Calculated properties

LaY$_{2}$ScIn$_{4}$ intermetallic (space group No. 166), (11$\bar{2}$0) surface, 13.1 Å thin film; vdW-DF3-opt1 (remark: doubtful: it includes the strain energy of another functional's geometry); specific surface energy: 1.0 J/m^2
Co$_{2}$AgAl$_{3}$ intermetallic (space group No. 123), (110) surface, 10.0 Å thin film; SevenNet-l3i5 (machine-learned potential); specific surface energy: 1.3 J/m^2
titanium indium antimonide (Ti$_{5}$In$_{2}$Sb) (space group No. 139), (100) surface, 10.4 Å thin film; HSE12s (remark: doubtful: it includes the strain energy of another functional's geometry); specific surface energy: 1.6 J/m^2
MoSi2-type OsAl$_{2}$ (100), 9.5 Å thin film; DFT (PBEsol); specific surface energy: 3.0 J/m^2
Y3Ag2In (space group P4/mmm), (101) surface, 6.8 Å film; r2SCAN meta-GGA; specific surface energy: 1.2 J/m^2
V3Mo (space group Immm), (100) surface, 9.0 Å film; SOGGA (remark: doubtful: it includes the strain energy of another functional's geometry); specific surface energy: 3.3 J/m^2
CoPTe (001) (space group No. 14), 11.5 Å thin film; MACE-MPA-0 (machine-learned potential); specific surface energy: 0.6 J/m^2
RuRh2Co2Al5 (space group Cm), (010) surface, 4.1 Å film; GAM (remark: doubtful: it includes the strain energy of another functional's geometry); specific surface energy: 2.7 J/m^2
SnGeO4 (space group I41md), (110) surface, 9.2 Å film; TM (remark: doubtful: it includes the strain energy of another functional's geometry); specific surface energy: 1.2 J/m^2
V4AuAsN2 (space group P-6m2), (11-20) surface, 6.0 Å film; PET-MAD-S 1.6 (machine-learned potential); specific surface energy: 1.8 J/m^2
TaNbC2 (space group I41/amd), (101) surface, 11.9 Å film; HSE06 hybrid DFT (remark: doubtful: it includes the strain energy of another functional's geometry); specific surface energy: 2.4 J/m^2
Ag$_{2}$Al intermetallic (space group No. 12), (100) surface, 14.8 Å thin film; r2SCAN meta-GGA; specific surface energy: 1.1 J/m^2
KMgSbCl$_{6}$ (11$\bar{2}$0) (space group No. 149), 13.4 Å thin film; r2SCAN meta-GGA; specific surface energy: 0.2 J/m^2
Ti$_{4}$CrGa$_{3}$ intermetallic (space group No. 139), (100) surface, 8.5 Å thin film; r2SCAN meta-GGA; specific surface energy: 1.9 J/m^2
Pt$_{3}$Cu intermetallic (space group No. 123), (110) surface, 9.7 Å thin film; HISS (remark: doubtful: it includes the strain energy of another functional's geometry); specific surface energy: 2.0 J/m^2
Ga3Al2N2As3 (space group R3m), (11-20) surface, 7.3 Å film; PET-OMAD-S (machine-learned potential); specific surface energy: 0.2 J/m^2
Sr$_{2}$ScO$_{3}$F (100) (space group No. 129), 8.0 Å thin film; r2SCAN meta-GGA; specific surface energy: 0.8 J/m^2
Pt2Cu (space group Pnma), (001) surface, 8.1 Å film; HISS+SOC (remark: doubtful: it includes the strain energy of another functional's geometry); specific surface energy: 1.7 J/m^2
Ti5AlPb2 (space group I4/mcm), (101) surface, 11.6 Å film; PET-MAD-S 1.6 (machine-learned potential); specific surface energy: 1.6 J/m^2
MgPt$_{5}$Pd$_{2}$ intermetallic (space group No. 139), (100) surface, 9.7 Å thin film; HSE06 hybrid DFT (remark: doubtful: it includes the strain energy of another functional's geometry); specific surface energy: 1.9 J/m^2
copper aluminum selenide (CuAl$_{2}$Se$_{4}$) (space group No. 121), (101) surface, 4.8 Å thin film; HSE06 hybrid DFT (remark: doubtful: it includes the strain energy of another functional's geometry); specific surface energy: 0.4 J/m^2
yttrium niobium silicide (YNbSi) (space group No. 129), (100) surface, 7.9 Å thin film; r2SCAN+D3(BJ); specific surface energy: 2.1 J/m^2
CaTaIr intermetallic (space group No. 129), (101) surface, 11.2 Å thin film; optPBE-vdW (remark: doubtful: it includes the strain energy of another functional's geometry); specific surface energy: 1.6 J/m^2
Ir$_{3}$Rh$_{5}$ intermetallic (space group No. 123), (110) surface, 7.6 Å thin film; DFT (PBEsol); specific surface energy: 3.1 J/m^2